DFT results

compound & symmetry & case & functional & remark & substitution energy [eV] \\
\hline
PdPt2Si4 & R-3m, #166 & substitutional silver impurity at the platinum site, 1/8 substitution & r²SCAN+SOC & doubtful: it includes the strain energy of another functional's geometry & 2.90 \\
ordered Ga0.375Al0.625P0.5As0.5 & P1, #1 & substitutional silicon impurity at the gallium site (site 3 of 3), 1/6 substitution & PET-OMAD-S (machine-learned potential) & - & 0.58 \\
Zn3BeO4 & Pmn2_1, #31 & substitutional indium impurity at the zinc site (site 1 of 2), 1/12 substitution & r²SCAN & - & 1.54 \\
BiLa2O2 & I4/mmm, #139 & substitutional lithium impurity at the bismuth site, 1/5 substitution & r²SCAN+SOC & - & 1.44 \\
Si7C4Ge3 & P1 & P substituting for C (site 1 of 4), 1 in 8 & HSE06 & doubtful: the cell isn't fully relaxed & 0.91 \\
PdYAs & P4/nmm, #129 & substitutional antimony impurity at the arsenic site, 1/8 substitution & r²SCAN+SOC & - & 0.58 \\
A15 Mo3Sn & Pm-3n & Ti substituting for Sn, 1 in 8 & optB88-vdW & doubtful: it includes the strain energy of another functional's geometry & -1.17 \\
Y5N & R-3m, #166 & substitutional oxygen impurity at the nitrogen site, 1/4 substitution & HSE06 & doubtful: it includes the strain energy of another functional's geometry & -2.24 \\
Hf5Si3 & P6_3/mcm, #193 & substitutional tin impurity at the silicon site, 1/18 substitution & LDA & doubtful: it includes the strain energy of another functional's geometry & 1.20 \\
La5Y3Sb8 & R-3m & Hf substituting for Y, 1 in 6 & MACE-MPA-0+D3(BJ) (machine-learned potential) & - & 1.55 \\
NbO & Pm-3m & Cl substituting for O, 1 in 12 & r²SCAN & - & 5.32 \\
SiC & P3m1, #156 & substitutional bromine impurity at the carbon site (site 5 of 5), 1/20 substitution & r²SCAN & - & 6.19 \\
RhPtSi & F-43m & Fe substituting for Pt, 1 in 8 & HSE06 & - & 1.45 \\
chalcopyrite ZnSiAs2 & - & substitutional bismuth impurity at the arsenic site, 1/16 substitution & GGA-PBEsol & - & 1.22 \\
AgC4NH3I & P-1, #2 & substitutional aluminum impurity at the carbon site (site 3 of 4), 1/16 substitution & r²SCAN+D3(BJ) & - & 1.73 \\
VNb2Hf2C5 & R3m, #160 & substitutional titanium impurity at the vanadium site, 1/4 substitution & SCAN+rVV10 & doubtful: it includes the strain energy of another functional's geometry & -1.22 \\